First-principles data

[r2SCAN] K2MgPd2 [P21/m, monoclinic]: formation energy = -0.3 eV/atom
[r2SCAN] Li2CaP2 [I4/mmm, tetragonal]: formation energy = -1.0 eV/atom